Simulation summary

| Crystal | Space group | System | Theory | Remark | Result |
|---|---|---|---|---|---|
| La₄InSnSi₄ | P4/m, No. 83 | at 3 GPa | DFT (PBE) | - | volume change -4.552 % |
| In5P2As2Sb | I-4m2 | - | DFT (PBE) | doubtful: it includes the strain energy of another functional's geometry | ΔH_f -0.2 eV atom⁻¹ |